DFT results

crystal; system; theory; remark; result
otherwise H-covered Si(001)-2×1; reaction GeH4(g) → GeH3* + H* (dissociative adsorption) at the two atoms of one dimer (bare Si and bare Si), 2.36 nm² cell; r²SCAN+rVV10; this method missed its lab check on barriers; "activation barrier (from the adsorbed state) 0.31 eV; transition-state energy (relative to the separated reactants) -0.02 eV; reverse barrier 2.48 eV; overall barrier (largest rise from any state to a later one) 0.31 eV"
a-SiO2 surface at a coverage of 4.1 Si-CH3 nm⁻²; etch step (*O)3Si(CH3) + HF(g) + NH3(g) → (*O)2SiF(CH3) + *OH + NH3(g) (HF breaking the Si-O back bond, with NH3 as the proton's relay), at the Si atom initially coordinated to three O at 1.62, 1.64 and 1.67 Å and one C at 1.85 Å, breaking the 1.62 Å bond, 1.45 nm² supercell; RPBE//r²SCAN+rVV10; "r2SCAN+rVV10 missed its lab check on barriers; may include the release of crowding strain; one patch of a glass that a learned potential made; one site of one small amorphous model"; "activation barrier (from the adsorbed state) 0.91 eV; transition-state energy (relative to the separated reactants) 0.35 eV; reverse barrier (from the adsorbed products) 0.47 eV"